Computed values

| compound | space group | case | functional | result | observed |
|---|---|---|---|---|---|
| Lu2RhNi3 | R-3m | - | r2SCAN | lowest optical-branch frequency at the BZ center (negative for an imaginary mode) 97.36 cm^-1 | - |
| Ga3AlPN3 | Pm | uniaxially strained by -0.8% along [100] | SevenNet-0 (machine-learned potential) | elastic strain energy 0.407 meV per atom; axial stress under uniaxial loading (tensile positive) -1.188 GPa | - |
| macedonite (PbTiO3) | - | (110) in-plane biaxial strain of +3% | LDA | elastic strain energy 14.16 meV per atom; direction-averaged in-plane stress σip (positive for tension) 5.986 GPa | - |
| Ta2Si | I4/mcm | -1.2% uniaxial strain along [100] | HISS | calculated electronic band gap 0.00 eV | unstrained Ta2Si (I4/mcm): band gap = 0 eV (metallic, no gap) |